| Formula | Space group | Method | Crystallographic density D<sub>x</sub> [g/cc] | Crystal binding energy relative to isolated atoms [eV per atom] | N(E<sub>F</sub>) [per eV per atom] |
|---|---|---|---|---|---|
| YPtSb (yttrium platinum antimonide) | Pnma | DFT (r2SCAN) | 10.24 | 5.31 | 0.246 |